Computed values

- subsurface F_i in Ti(0001), 1.9 F nm⁻², minimum-energy site for 2.15 Å ≤ depth ≤ 4.3 Å: r2SCAN+rVV10 on rescaled rev-vdW-DF2 geometries (remark: the same calculation in rev-vdW-DF2 missed its lab check on pure metals; magnetic, but relaxed without spin) F absorption energy relative to gas-phase HF − ½ H2 (negative = exothermic) -1.56 eV, ΔE vs. F(ads) 1.73 eV